Calculated properties

According to DFT (r2SCAN), Ti substituting for Ni (TiNi) in trirutile-type NiTa2O6 (1 out of 4) has a total magnetization of the cell of 6.003 Bohr magnetons and a highest spin moment of any atom of 1.557 Bohr magnetons.

At the DFT (PBEsol) level, a (001)-oriented CoSe2 surface [Fd-3m, no. 227] (slab thickness = 4.8 Å) shows an E_vac − E_F of 4.92 eV.

According to DFT (r2SCAN), B substituting for Sn (BSn) in Ca2SnO4 [Pbam, no. 55] (1 out of 4) has an energy of substitution of 1.53 eV.

At the hybrid DFT (HSE06) level, Al substituting for Ge (next to 5 Ge, 2 Mo and 3 Ti) in TiMo2Ge6 [C222] (1 in 24) shows an energy of substitution of -0.53 eV.

According to hybrid DFT (HSE06), a film, in (10-11) orientation, of Mg8Ag6Sn (thickness ≈ 13 Å, indices referred to the ordered cell) has an E_vac − E_F of 3.99 eV.

According to PET-MAD-S 1.6 (machine-learned potential), Ge substituting for C (GeC) in rock-salt TaC (1 out of 27) has an energy of substitution of 3.43 eV.

At the PET-OMat-S+D3(BJ) (machine-learned potential) level, the (010) surface of SrNiF4 [Cmc21] (7.2 Å film) (remark: not the ground state) shows a specific surface energy of 0.53 J/m².

At the hybrid DFT (HSE06) level, the (010) surface of Li2BrI [Cm] (10.8 Å film) shows a calculated energy band gap of 5.50 eV.

According to DFT (r2SCAN), W2Mo2Ru10AgIr [Imm2, no. 44] has a DOS near E_F (about ±0.4 eV) of 0.713 states/eV per atom and an alloy formation enthalpy from the Amm2 parent compounds WMoRu5Ag and WMoRu5Ir of -11.01 meV per atom.

According to BEEF-vdW, a (100) film of BeTl2SiTe4 (about 8 Å thick (on the ordered crystal's own axes)) has an ionisation energy of 5.50 eV.

At the DFT (PBEsol) level, ReO3-type ScF3 (remark: doubtful) shows an average electron effective mass of 1.55 m0.

At the SevenNet-l3i5 (machine-learned potential) level, LaRhPdSi2 [I-4m2, no. 119] shows an elastic tensor component C44 of 43.53 GPa, a Poisson's ratio ν_H in the Hill approximation of 0.360, a polycrystalline longitudinal sound velocity of 4.864 km s⁻¹, a shear sound speed (polycrystalline) of 2.277 km s⁻¹ and a Debye temperature from elastic constants of 290.7 K.

At the DFT (PBEsol) level, Mn substituting for V (site 1 of 3) in Ti5V3Al2N6 [P3m1] (16.7% Mn) shows a DOS near E_F (about ±0.4 eV) of 0.504 states/eV per atom, a degree of spin polarisation around E_F of -3.12 %, a total magnetization of the cell of 2.1 Bohr magnetons and a highest spin moment of any atom of 2.138 Bohr magnetons.

At the hybrid DFT (HSE06) level, a (10-10)-oriented Sc2Co3Si surface [P6_3/mmc, no. 194] (slab thickness = 12.9 Å) (remark: doubtful: it includes the strain energy of another functional's geometry) shows a specific surface energy of 2.18 J/m².

At the DFT (r2SCAN) level, Sn substituting for Sb (SnSb) in Ca3SbBr3 [Pm-3m, no. 221] (1 out of 4) shows a total magnetization of the cell of 1 Bohr magnetons and a highest spin moment of any atom of 0.335 Bohr magnetons.

At the hybrid DFT (HSE06) level, a neutral F interstitial (F_i) in SrCrF5 [C2/c, no. 15] (28 atoms per supercell, pure elements as reference) (remark: doubtful: it includes the strain energy of another functional's geometry) shows a formation enthalpy of 0.58 eV.

At the DFT (r2SCAN) level, Hg substituting for In (HgIn) in LiInPb2O6 [R3, no. 146] (1 out of 4) shows a total magnetization of the cell of 1 Bohr magnetons and a highest spin moment of any atom of 0.171 Bohr magnetons.

According to DFT (r2SCAN), Ga substituting for vanadium (Ga_V) in rutile VO2 [P4_2/mnm, no. 136] (1 out of 8) has a lattice parameter a of 4.526 angstrom, a unit-cell parameter c of 2.853 angstrom, a doped-site bond distance d_avg, averaged over the 6 nearest neighbours of 1.977 angstrom and a change in average atomic volume of 0.182 %.

According to hybrid DFT (HSE06), Ti2Pt6Cu3Ag [Cm] has a DOS near E_F (about ±0.4 eV) of 0.306 states/eV per atom and an alloy formation enthalpy from the Cmmm parent compounds TiPt3Ag2 and TiPt3Cu2 of 16.09 meV per atom.

According to DFT (r2SCAN), In substituting for Sn (InSn) in ZnSnF6 [R-3, no. 148] (1 out of 4) has a total magnetization of the cell of 1 Bohr magnetons and a highest spin moment of any atom of 0.122 Bohr magnetons.

According to TPSSh, HfZrMo2O10 [P-1] has a calculated energy band gap of 3.13 eV.

At the DFT (r2SCAN) level, Y substituting for Lu (YLu) (site 3 of 4) in Sr3Lu4O9 [R3, no. 146] (1 out of 8) shows an energy of substitution of -0.05 eV.

According to DFT (r2SCAN), Zn substituting for Co (ZnCo) in LaIrCoSi2 [I-4m2, no. 119] (1 out of 5) has a DOS near E_F (about ±0.4 eV) of 0.507 states/eV per atom.

At the vdW-DF-cx level, VIr3 [Pm-3m] shows a DOS near E_F (about ±0.4 eV) of 0.641 states/eV per atom.

At the DFT (r2SCAN) level, Ba substituting for Sr (BaSr) in Sr2AuCu3Sn4 [C222, no. 21] (1 out of 6) shows an energy of substitution of -0.03 eV.

At the DFT (PBEsol) level, YSc3Sb3Te [Amm2, no. 38] shows a cell volume per atom of 25.5 Å^3/atom.

At the r²SCAN+SOC level, a (10-10)-oriented LuIrAl surface [P-62m, no. 189] (slab thickness = 6.0 Å) (remark: doubtful) shows a DOS near E_F (about ±0.2 eV) of 0.501 states/eV per atom.

At the N12-SX level, Lu substituting for Sc (LuSc) in a sheet of ScI3 (1 out of 8) shows a CBM depth below vacuum of 3.46 eV.

According to DFT (PBEsol), Ag substituting for Mg (AgMg) in Mg2YPt9 [P4/mmm, no. 123] (1 out of 4) has an energy of substitution of 2.58 eV.

According to DFT (r2SCAN), Cl substituting for Te (ClTe) (site 2 of 2) in ScTe [P6_3/mmc, no. 194] (1 out of 16) has a DOS near E_F (about ±0.4 eV) of 0.692 states/eV per atom.

According to PBEsol+DMFT, LuTi7Co8 [Fd-3m, no. 227] (distant dopant pair) has a largest long-lived d-shell local moment in the paramagnetic state of 0.547 Bohr magnetons and a highest instantaneous on-site magnetic moment of the d electrons of 1.622 Bohr magnetons.

According to hybrid DFT (HSE06), Ga substituting for Hf (GaHf) in rock-salt HfN [Fm-3m, no. 225] (1 out of 16) has a DOS near E_F (about ±0.4 eV) of 0.246 states/eV per atom.